Calculated properties

1. LaYAg2 in P4/mmm: PET-OMat-S (machine-learned potential) lowest optical phonon at the zone centre (negative if imaginary) 63.33 cm⁻¹
2. AuHf3Sb2Zr3 in P-62m: PBEsol lowest optical phonon at the zone centre (negative if imaginary) 85.68 cm⁻¹